Simulation summary

At the r2SCAN on r2SCAN+rVV10 geometries level, a substrate-free brookite-type TiO2 film ((001) orientation, 6 cation layers) (Miller indices based on a 9.2 × 5.4 × 5.1 Å unit cell, each surface carrying 2 extra O in peroxide form per 50 Å² cell) (remark: not checked against measurements; these methods wrongly put other TiO2 phases below rutile) shows an energy relative to bulk rutile (P42/mnm) and isolated O2 at 0 K of 357.7 meV per cation and an energy of the bulk counterpart above bulk rutile (P42/mnm) of -28.7 meV per cation.